First-principles data

Formula, Case, Functional, Remark, Result
structurally distorted (100)-oriented cubic TaN with a bare surface, "surface Ta atom (bonded to 5 N, and to 2 C of the adsorbate; 0.6 Å below the adsorbate-free surface's top heavy atom) beside intact adsorbed aniline, at a coverage of 0.65/nm²", r2SCAN on r2SCAN+rVV10 geometries, "the thin slab distorts; the surface is metastable, as it has a lower form", ground-state Bader charge of Ta 1.84 e; q_Bader(Ta) with the core hole (hole charge included) 1.35 e
isolated Ta atom on substrate-free 1H-WS2 single layer with two side-by-side through-thickness S divacancies, at its final position after adsorption, r2SCAN+rVV10, -, Ta Bader charge 0.86 e; Ta magnetic moment (Hirshfeld) 0.03 Bohr magnetons; spin moment of the whole cell (N↑ − N↓) 1 Bohr magnetons; nearest-neighbor Ta–W distance 2.54 angstrom; nearest-neighbor Ta–S distance 2.56 angstrom
"silanol-terminated SiO2 (α-cristobalite, (101) face) with 4.9 single ≡Si–OH sites per nm²", "Ta atom (in Cl3H3HfO4Ta; bonded to 4 O, and to O of the surface) of the adsorbed product of the step Ta-O-H* + HfCl4 → Ta-O-HfCl3* + HCl (earlier: TaCl5 binds at O-H and loses Cl as HCl, then H2O replaces the grafted group's Cl with OH, releasing HCl (four times)), at a coverage of 0.61/nm²", r2SCAN on r2SCAN+rVV10 geometries, the product may have lower forms, ground-state Bader charge of Ta 2.92 e; q_Bader(Ta) with the core hole (hole charge included) 2.82 e; change in adsorbate Bader electron population from the ground state to the core-hole state (overestimates electron transfer) 0.30
bare Ta(110), "surface Ta atom (bonded to 10 Ta, and to Cl of the adsorbate; level with the adsorbate-free surface's top heavy atom; one of 2 alike) beside reacted HCl (split into Cl (on Ta) and H (on Ta)), coverage 0.81 per nm²", r2SCAN on r2SCAN+rVV10 geometries, other products may be lower, ground-state Bader charge of Ta 0.07 e; q_Bader(Ta) with the core hole (hole charge included) -0.61 e